First-principles data

Task: estimate the r2SCAN meta-GGA result for monazite-type TbPO4.
Answer: ρ 6.16 g cm⁻³ and ΔE vs. competing phases 29 meV/atom